Computed values

Calculations on Td-tungsten ditelluride (r2SCAN-relaxed structure, a < b < c) with r2SCAN + SOC + Boltzmann transport with a constant mean free path (remark: not checked against measurements; without dispersion, so weakly bound layers or chains may lie too far apart; its Fermi surface is small, so slight doping could change this greatly) yield a transverse orbital magnetoresistance Δρ/ρ (averaged over three axes, with field times mean free path at 100 T nm) of 4.5 %, a transverse orbital magnetoresistance Δρ/ρ (averaged over three axes, with field times mean free path at 1000 T nm) of 170 %, a longitudinal orbital magnetoresistance Δρ/ρ (averaged over three axes, with field times mean free path at 100 T nm) of 1.1 % and a longitudinal orbital magnetoresistance Δρ/ρ (averaged over three axes, with field times mean free path at 1000 T nm) of 12 %.
With HSE06 + Boltzmann transport with a constant mean free path, we obtain for Li₂AgSn (No. 216) (r²SCAN geometry) (remark: not checked against measurements) a transverse orbital magnetoresistance Δρ/ρ (averaged over three axes, with field times mean free path at 100 T nm) of 0.63 %, a transverse orbital magnetoresistance Δρ/ρ (averaged over three axes, with field times mean free path at 1000 T nm) of 22 %, a longitudinal orbital magnetoresistance Δρ/ρ (averaged over three axes, with field times mean free path at 100 T nm) of 0.56 % and a longitudinal orbital magnetoresistance Δρ/ρ (averaged over three axes, with field times mean free path at 1000 T nm) of 17 %.
With r2SCAN + Boltzmann transport with a constant mean free path, we obtain for YMgAl (No. 189) (r²SCAN geometry) (remark: not checked against measurements) a transverse orbital magnetoresistance Δρ/ρ (averaged over three axes, with field times mean free path at 100 T nm) of 2.2 %, a transverse orbital magnetoresistance Δρ/ρ (averaged over three axes, with field times mean free path at 1000 T nm) of 100 %, a longitudinal orbital magnetoresistance Δρ/ρ (averaged over three axes, with field times mean free path at 100 T nm) of 0.53 % and a longitudinal orbital magnetoresistance Δρ/ρ (averaged over three axes, with field times mean free path at 1000 T nm) of 11 %.
With PBEsol + Boltzmann transport with a constant mean free path, we obtain for C40 TaSi2 (P6222) (r2SCAN structure) (remark: not checked against measurements) a transverse orbital magnetoresistance Δρ/ρ (averaged over three axes, with field times mean free path at 100 T nm) of 0.66 %, a transverse orbital magnetoresistance Δρ/ρ (averaged over three axes, with field times mean free path at 1000 T nm) of 26 %, a longitudinal orbital magnetoresistance Δρ/ρ (averaged over three axes, with field times mean free path at 100 T nm) of 0.47 % and a longitudinal orbital magnetoresistance Δρ/ρ (averaged over three axes, with field times mean free path at 1000 T nm) of 19 %.
Calculations on YCu₄In (No. 216) (r²SCAN geometry) with LAK + Boltzmann transport with a constant mean free path (remark: not checked against measurements; its Fermi surface is small, so slight doping could change this greatly) yield a transverse orbital magnetoresistance Δρ/ρ (averaged over three axes, with field times mean free path at 100 T nm) of 5.9 %, a transverse orbital magnetoresistance Δρ/ρ (averaged over three axes, with field times mean free path at 1000 T nm) of 320 %, a longitudinal orbital magnetoresistance Δρ/ρ (averaged over three axes, with field times mean free path at 100 T nm) of 0.24 % and a longitudinal orbital magnetoresistance Δρ/ρ (averaged over three axes, with field times mean free path at 1000 T nm) of 2.4 %.
Calculations on BaIr₂Si₂ (No. 14) (crystal structure from r²SCAN, cell edges b, c, a in order of increasing length) with PBEsol + Boltzmann transport with a constant mean free path (remark: not checked against measurements) yield a transverse orbital magnetoresistance Δρ/ρ (averaged over three axes, with field times mean free path at 100 T nm) of 1.7 %, a transverse orbital magnetoresistance Δρ/ρ (averaged over three axes, with field times mean free path at 1000 T nm) of 59 %, a longitudinal orbital magnetoresistance Δρ/ρ (averaged over three axes, with field times mean free path at 100 T nm) of 0.84 % and a longitudinal orbital magnetoresistance Δρ/ρ (averaged over three axes, with field times mean free path at 1000 T nm) of 18 %.
With r2SCAN + SOC + Boltzmann transport with a constant mean free path, we obtain for Pd₄S (tetrapalladium sulfide) (No. 114) (r²SCAN geometry) (remark: not checked against measurements) a transverse orbital magnetoresistance Δρ/ρ (averaged over three axes, with field times mean free path at 100 T nm) of 1.4 %, a transverse orbital magnetoresistance Δρ/ρ (averaged over three axes, with field times mean free path at 1000 T nm) of 40 %, a longitudinal orbital magnetoresistance Δρ/ρ (averaged over three axes, with field times mean free path at 100 T nm) of 0.64 % and a longitudinal orbital magnetoresistance Δρ/ρ (averaged over three axes, with field times mean free path at 1000 T nm) of 13 %.
Calculations on LaRh₂Ge₂ (No. 139) (r²SCAN geometry) with r2SCAN + Boltzmann transport with a constant mean free path (remark: not checked against measurements) yield a transverse orbital magnetoresistance Δρ/ρ (averaged over three axes, with field times mean free path at 100 T nm) of 0.74 %, a transverse orbital magnetoresistance Δρ/ρ (averaged over three axes, with field times mean free path at 1000 T nm) of 24 %, a longitudinal orbital magnetoresistance Δρ/ρ (averaged over three axes, with field times mean free path at 100 T nm) of 0.28 % and a longitudinal orbital magnetoresistance Δρ/ρ (averaged over three axes, with field times mean free path at 1000 T nm) of 11 %.
With r2SCAN + Boltzmann transport with a constant mean free path, we obtain for CaPdCd₂ (No. 62) (r2SCAN-relaxed structure, c < a < b) (remark: not checked against measurements) a transverse orbital magnetoresistance Δρ/ρ (averaged over three axes, with field times mean free path at 100 T nm) of 4.5 %, a transverse orbital magnetoresistance Δρ/ρ (averaged over three axes, with field times mean free path at 1000 T nm) of 87 %, a longitudinal orbital magnetoresistance Δρ/ρ (averaged over three axes, with field times mean free path at 100 T nm) of 2.1 % and a longitudinal orbital magnetoresistance Δρ/ρ (averaged over three axes, with field times mean free path at 1000 T nm) of 35 %.
Calculations on MoB (I41/amd) (r2SCAN structure) with PBEsol + Boltzmann transport with a constant mean free path (remark: not checked against measurements) yield a transverse orbital magnetoresistance Δρ/ρ (averaged over three axes, with field times mean free path at 100 T nm) of 1.3 %, a transverse orbital magnetoresistance Δρ/ρ (averaged over three axes, with field times mean free path at 1000 T nm) of 40 %, a longitudinal orbital magnetoresistance Δρ/ρ (averaged over three axes, with field times mean free path at 100 T nm) of 0.68 % and a longitudinal orbital magnetoresistance Δρ/ρ (averaged over three axes, with field times mean free path at 1000 T nm) of 17 %.
With LAK + Boltzmann transport with a constant mean free path, we obtain for D022 titanium trialuminide (r²SCAN geometry) (remark: not checked against measurements) a transverse orbital magnetoresistance Δρ/ρ (averaged over three axes, with field times mean free path at 100 T nm) of 0.54 %, a transverse orbital magnetoresistance Δρ/ρ (averaged over three axes, with field times mean free path at 1000 T nm) of 22 %, a longitudinal orbital magnetoresistance Δρ/ρ (averaged over three axes, with field times mean free path at 100 T nm) of 0.23 % and a longitudinal orbital magnetoresistance Δρ/ρ (averaged over three axes, with field times mean free path at 1000 T nm) of 8.3 %.
Calculations on CaAu₂Si₂ (No. 139) (r²SCAN geometry) with HSE06 + Boltzmann transport with a constant mean free path (remark: not checked against measurements) yield a transverse orbital magnetoresistance Δρ/ρ (averaged over three axes, with field times mean free path at 100 T nm) of 0.54 %, a transverse orbital magnetoresistance Δρ/ρ (averaged over three axes, with field times mean free path at 1000 T nm) of 19 %, a longitudinal orbital magnetoresistance Δρ/ρ (averaged over three axes, with field times mean free path at 100 T nm) of 0.25 % and a longitudinal orbital magnetoresistance Δρ/ρ (averaged over three axes, with field times mean free path at 1000 T nm) of 11 %.
With HSE06 + Boltzmann transport with a constant mean free path, we obtain for MgCu₄In (No. 216) (r²SCAN geometry) (remark: not checked against measurements) a transverse orbital magnetoresistance Δρ/ρ (averaged over three axes, with field times mean free path at 100 T nm) of 2.0 %, a transverse orbital magnetoresistance Δρ/ρ (averaged over three axes, with field times mean free path at 1000 T nm) of 48 %, a longitudinal orbital magnetoresistance Δρ/ρ (averaged over three axes, with field times mean free path at 100 T nm) of 1.2 % and a longitudinal orbital magnetoresistance Δρ/ρ (averaged over three axes, with field times mean free path at 1000 T nm) of 25 %.
Calculations on TaRhGe (Pnma) (r2SCAN structure, axes b < a < c) with r2SCAN + Boltzmann transport with a constant mean free path (remark: not checked against measurements) yield a transverse orbital magnetoresistance Δρ/ρ (averaged over three axes, with field times mean free path at 100 T nm) of 3.3 %, a transverse orbital magnetoresistance Δρ/ρ (averaged over three axes, with field times mean free path at 1000 T nm) of 140 %, a longitudinal orbital magnetoresistance Δρ/ρ (averaged over three axes, with field times mean free path at 100 T nm) of 1.2 % and a longitudinal orbital magnetoresistance Δρ/ρ (averaged over three axes, with field times mean free path at 1000 T nm) of 22 %.
With r2SCAN + Boltzmann transport with a constant mean free path, we obtain for HfOsSi (No. 46) (r2SCAN-relaxed structure, c < a < b) (remark: not checked against measurements) a transverse orbital magnetoresistance Δρ/ρ (averaged over three axes, with field times mean free path at 100 T nm) of 1.8 %, a transverse orbital magnetoresistance Δρ/ρ (averaged over three axes, with field times mean free path at 1000 T nm) of 40 %, a longitudinal orbital magnetoresistance Δρ/ρ (averaged over three axes, with field times mean free path at 100 T nm) of 0.44 % and a longitudinal orbital magnetoresistance Δρ/ρ (averaged over three axes, with field times mean free path at 1000 T nm) of 9.4 %.
Calculations on CaAuBi (No. 186) (r²SCAN geometry) with LAK + Boltzmann transport with a constant mean free path (remark: not checked against measurements; without dispersion, so weakly bound layers or chains may lie too far apart; its Fermi surface is small, so slight doping could change this greatly) yield a transverse orbital magnetoresistance Δρ/ρ (averaged over three axes, with field times mean free path at 100 T nm) of 7.0 %, a transverse orbital magnetoresistance Δρ/ρ (averaged over three axes, with field times mean free path at 1000 T nm) of 180 %, a longitudinal orbital magnetoresistance Δρ/ρ (averaged over three axes, with field times mean free path at 100 T nm) of 2.9 % and a longitudinal orbital magnetoresistance Δρ/ρ (averaged over three axes, with field times mean free path at 1000 T nm) of 25 %.